Formula; Space group; System; Method; Remark; ΔEf [eV]
Co₂GdSi₂; I4/mmm; neutral N interstitial defect (Nᵢ), 40-atom cell, from the pure elements; r2SCAN meta-GGA; doubtful: it includes the strain energy of another functional's geometry; -0.4
Sc4GaTe2Se; P2/m; neutral Ga-on-Sc antisite (next to 2 Ga, 1 Se and 3 Te), 32-atom cell, from the pure elements; HSE06 hybrid DFT; doubtful: it includes the strain energy of another functional's geometry; 2.2
BaGaGeH; P3m1; neutral vacant H site (VH), 36-atom cell, from the pure elements; MS0; doubtful: it includes the strain energy of another functional's geometry; 0.7
RaThN2; P63/mmc; neutral Th-on-Ra antisite, 32-atom cell, from the pure elements; DFT (PBEsol); doubtful; -1.8
AgPtY₂; P4/mmm; neutral Y-on-Pt antisite (YPt), 32-atom cell, from the pure elements; HSE06 hybrid DFT; doubtful: it includes the strain energy of another functional's geometry; 3.8
AlCo₃Ga₂; P4/mmm; neutral vacant Al site (VAl), 24-atom cell, from the pure elements; r2SCAN meta-GGA; doubtful: it includes the strain energy of another functional's geometry; 3.2
Ga₅RuU; P4/mmm; neutral Ru-on-Ga antisite (RuGa) (11-fold site), 28-atom cell, from the pure elements; DFT (PBEsol); -; 1.7
Ca2InGa3Al4; P-4m2; neutral Ga vacancy (4-fold site), 40-atom cell, from the pure elements; r²SCAN+D3(BJ); -; 0.8
C₄Ge₃Si₇; P1; neutral vacant Si site (VSi) (site 6 of 7), 28-atom cell, from the pure elements; PET-OMAD-S (machine-learned potential); doubtful: the cell, or its vacuum, may be too small for this result; 4.2
InZr₂; P6₃/mmc; neutral vacant In site (VIn), 36-atom cell, Zr-rich; HSE06 hybrid DFT; doubtful: it includes the strain energy of another functional's geometry; 2.2
CuGaMg₃Y₃Zn; P3; neutral C interstitial defect (Cᵢ), 27-atom cell, from the pure elements; HSE06 hybrid DFT; doubtful: it includes the strain energy of another functional's geometry; 0.6
S₇SeTaW₃; Pm; neutral vacant S site (VS) (site 6 of 7), 24-atom cell, from the pure elements; BEEF-vdW; doubtful: it includes the strain energy of another functional's geometry; 3.1
PtSi₂Y; P2₁/m; neutral vacant Si site (VSi) (4-fold site), 32-atom cell, from the pure elements; PET-OMAD-S (machine-learned potential); -; 1.6
As₂Sc₇Te₂; Imm2; neutral vacant Sc site (VSc) (5-fold site), 33-atom cell, from the pure elements; DFT-LDA; doubtful: it includes the strain energy of another functional's geometry; 1.7
Au₂Ba₆IrPt; R3; neutral Pt self-interstitial (Ptᵢ), 30-atom cell, from the pure elements; SG4; doubtful: it includes the strain energy of another functional's geometry; -0.7
Ga2Al4P3Sb3; Pm; neutral Al-on-Sb antisite (next to 4 Al), 48-atom cell, from the pure elements; TM; doubtful: it includes the strain energy of another functional's geometry; 2.2